GeSiO4 (C2) was studied in DFT-PBEsol, where its formation energy equals -2.3 eV per atom.
As substituting for Se (site 3 of 3) in Ga4Se3S (Pm) (1 in 12) was studied in PBE+D4 (remark: doubtful), where its total magnetization of the cell equals 0.287 μ_B and its maximum atom-resolved spin moment equals 0.037 μ_B.
The (11-20) surface of TaNbCN (R3m) (slab thickness = 7.8 Å) was studied in DFT-PBEsol, where its calculated band gap equals 0.0 eV.
Within DFT-PBE, the (110) surface of MoGeSi (I4mm) (7.0 Å film) is found to have a surface energy γ of 1.9 J m-2.
Within revPBE, NaAgLi2H8N4 (C2) (remark: doubtful: it includes the strain energy of another functional's geometry) is found to have an alloy formation enthalpy from the Fdd2 parent compounds NaLiH4N2 and AgLiH4N2 of 18.85 meV/atom.
Within DFT-PBEsol, the (11-20) surface of RuIr (P-6m2) (slab thickness = 6.8 Å) is found to have a DOS near EF (about ±0.2 eV) of 1.459 states/eV per atom.
Within PBE+D3, Li2CuTeS3I (Cm) (remark: doubtful: it includes the strain energy of another functional's geometry) is found to have a formation energy of -0.7 eV per atom.
Within r2SCAN+rVV10, the (100) surface of ThCoSi3 (I4mm) (slab thickness = 6.2 Å) is found to have a surface energy γ of 1.6 J m-2.
BaNi2As2 (C2/m) was studied in DFT-PBE, where its lattice parameter a equals 12.33 Å, its lattice parameter b equals 4.180 Å, its lattice parameter c equals 4.209 Å, its crystallographic density Dx equals 6.564 g cm⁻³, its average nearest-neighbor distance equals 2.568 Å and its β (conventional cell) equals 109.4 deg.
Within DFT-r2SCAN, the (11-20) surface of ordered Mg0.5Zn0.5Te (P3m1) (slab thickness = 6.6 Å) is found to have an electron affinity χ of 3.2 eV.
A (010)-oriented film of FeSb2 (thickness: approx. 13 Å) was studied in DFT-PBE (remark: doubtful), where its workfunction equals 4.5 eV.
LiSi2N3 (Cmc21) was studied in WC (remark: doubtful: it includes the strain energy of another functional's geometry), where its formation energy equals -1.2 eV per atom.